First-principles data

According to r2SCAN meta-GGA, B substituting for Si at the Σ5 (310)[001] symmetric tilt grain boundary in diamond-cubic Si (substituting on the most open Si site, charge 0, one solute atom per 0.94 nm²) (remark: not checked against measurements; a carrier is delocalized, so it depends on the cell's size) has a segregation energy from a substitutional site in bulk Si (negative if bound) of 0.28 eV.